DFT results

| Crystal | Symmetry | Method | Atomic volume [Å³/atom] |
|---|---|---|---|
| FeMgF4 | Cmmm | GGA-PBEsol | 11.5 |